{"formula": "H-free amorphous silicon oxycarbide with 9 at.% C (Si42C10O64 model)", "case": "reaction Si-C + HBr → Si-Br + H-C of one molecule with one Si-C bond, at one 1.88 Å bond picked for a low transition state, with the attacked Si bonded to 2 O and 2 C, and the leaving C to 4 Si at angles of 87°, 109° and 139° to the bond, at the transition state", "xc": "r2SCAN+rVV10", "remark": "the glass is a bond-switching model", "Bader effective charge of the Si being attacked [e]": 2.92, "Bader charge on the leaving C atom [e]": -2.27, "net atomic charge of the molecule's Br from Bader analysis [e]": -0.61, "net Bader charge on the transferring H [e]": 0.10}
{"formula": "non-crystalline Hf2Si2O5N2", "case": "reaction Si-N + H2 → Si-H + H-N of one molecule with one Si-N bond, at one 1.68 Å bond picked as typical, with the attacked Si bonded to 2 O and 2 N, and the leaving N to 2 Si and 1 Hf at angles of 126° and 134° to the bond, before the molecule comes", "xc": "r2SCAN+rVV10", "remark": "a learned potential made the glass", "Bader effective charge of the Si being attacked [e]": 3.18, "Bader charge on the leaving N atom [e]": -2.19}
{"formula": "non-crystalline SiO2 with 1 mol of OH per 6 mol of Si (simulation cell Si36O75H6)", "case": "reaction Si-O + CH3OH → Si-OCH3 + H-O of one molecule with one Si-O bond, at one 1.62 Å bond picked as typical, with the attacked Si bonded to 4 O, and the leaving O to 2 Si at an angle of 128° to the bond, with the molecule beside it, before it reacts", "xc": "r2SCAN+rVV10", "remark": "the glass is a bond-switching model", "Bader effective charge of the Si being attacked [e]": 3.27, "Bader charge on the leaving O atom [e]": -1.63, "net atomic charge of the molecule's O from Bader analysis [e]": -1.20, "net Bader charge on the transferring H [e]": 0.65}
{"formula": "amorphous porous organosilicate (SiCOH) with a 2:3 molar ratio of methyl groups to silicon (Si27C18O45H54 structural model)", "case": "reaction Si-O + CH3OH → Si-OCH3 + H-O of one molecule with one Si-O bond, at one 1.61 Å bond picked for a low transition state, with the attacked Si bonded to 4 O, and the leaving O to 2 Si at an angle of 148° to the bond, at the transition state", "xc": "r2SCAN+rVV10", "remark": "the glass is a bond-switching model", "Bader effective charge of the Si being attacked [e]": 3.27, "Bader charge on the leaving O atom [e]": -1.55, "net atomic charge of the molecule's O from Bader analysis [e]": -1.34, "net Bader charge on the transferring H [e]": 0.66}